Simulation summary

* InGaAl2N4 in I-4, neutral Al vacancy (site 1 of 2), 32-atom cell, from the pure elements: DFT-PBE formation energy 8.87 eV
* K3Ta2NbO9 in P4/mmm, no. 123, neutral V_O defect (site 2 of 4), 30-atom cell, from the pure elements: MACE-MPA-0 (machine-learned potential) formation energy 4.88 eV
* GaAl3O6 in R3, neutral Al vacancy (site 2 of 3), 40-atom cell, from the pure elements: DFT-PBE (remark: doubtful: it includes the strain energy of another functional's geometry) formation energy 11.67 eV
* scheelite-type CaZnF4, neutral V_F defect, 24-atom cell, from the pure elements: SevenNet-l3i5 (machine-learned potential) formation energy 5.37 eV
* TiSi3O8 in P2/m, neutral O interstitial, 48-atom cell, from the pure elements: DFT-r2SCAN (remark: doubtful: it includes the strain energy of another functional's geometry) formation energy 3.10 eV
* ordered InP0.5As0.5 in P3m1, no. 156, neutral In_P defect, 36-atom cell, from the pure elements: DFT-PBE (remark: doubtful: it includes the strain energy of another functional's geometry) formation energy 2.55 eV
* CdO (cadmium oxide) in Imm2, no. 44, neutral V_Cd defect, under -1% of biaxial strain in the (110) plane, 32-atom cell, O-rich: MACE-MPA-0 (machine-learned potential) formation energy 1.97 eV
* LaYB4C4 in P4/m, no. 83, neutral V_Y defect, 40-atom cell, from the pure elements: DFT-PBEsol formation energy 3.97 eV